Q: What does HSE06 on r²SCAN geometries give for an O atom (bonded to 2 In and 2 Ga at 1.88 to 2.27 Å) in reduced-density amorphous InGaZnO<sub>4</sub> (ρ = 4.75 g cm⁻³) (defect-free, quenched sample 3) (remark: such values missed their lab check; a learned potential made the glass)?
A: The oxygen-17 quadrupolar coupling C_Q is 2.55 MHz.

Task: estimate the DFT-r2SCAN result for an O atom (bonded to 2 In and 2 Zn at 1.91 to 2.37 Å) in In-Ga-Zn oxide (amorphous, 3:1:2 metal atomic ratio) (defect-free, quenched sample 2) (remark: such values missed their lab check; a learned potential made the glass).
Answer: oxygen-17 quadrupolar coupling C_Q -2.43 MHz and asymmetry η<sub>Q</sub> of the quadrupole coupling tensor 0.55